According to LAK, CaOF (C2/m) (remark: doubtful) has a harmonic average of the effective mass of holes over crystal directions of 7.974 mₑ. At the DFT (PBEsol) level, delafossite AgInO2 (R-3m) ([11-20]–[0001] shear strain: +3.6%) (remark: doubtful: the gap is so narrow that the bands may be inverted) shows a harmonic average of the effective mass of holes over crystal directions of 1.149 mₑ. According to r2SCAN meta-GGA, ordered Na0.5Li0.5ScS2 (P3m1) (-4.5% equibiaxial strain in (0001), other strain components zero) has a harmonic average of the effective mass of holes over crystal directions of 0.491 mₑ, an energy difference ΔE with respect to the unstrained lattice of 44.31 meV per atom and an average in-plane normal stress (+ tensile, − compressive) of -8.910 GPa. At the r²SCAN+D3(BJ) level, stibnite Sb2S3 (-1.5% (100) biaxial strain) shows a harmonic average of the effective mass of holes over crystal directions of 0.784 mₑ, an energy difference ΔE with respect to the unstrained lattice of 3.237 meV per atom and an average in-plane normal stress (+ tensile, − compressive) of -1.393 GPa. According to HSE06 hybrid DFT, AgC2N3 (Cmcm) (ε = +2% along [001], all other strain components zero) (remark: doubtful) has a harmonic average of the effective mass of holes over crystal directions of 1.395 mₑ. At the DFT-LDA level, C16H11IO (P1) shows a harmonic average of the effective mass of holes over crystal directions of 2.525 mₑ. At the r2SCAN meta-GGA level, CdInAsS (R3m) shows a harmonic average of the effective mass of holes over crystal directions of 0.121 mₑ, a polycrystalline shear modulus in the Voigt-Reuss-Hill approximation of 23.66 GPa, a VRH Young's modulus of 62.63 GPa, a single-crystal elastic constant C11 of 98.26 GPa and a single-crystal elastic constant C12 of 42.94 GPa. According to DFT-LDA, K2MgCl2I2 (I4/mmm) has a harmonic average of the effective mass of holes over crystal directions of 0.902 mₑ, a polycrystalline shear modulus in the Voigt-Reuss-Hill approximation of 11.93 GPa, a VRH Young's modulus of 30.78 GPa, a single-crystal elastic constant C11 of 50.22 GPa and a single-crystal elastic constant C12 of 18.22 GPa.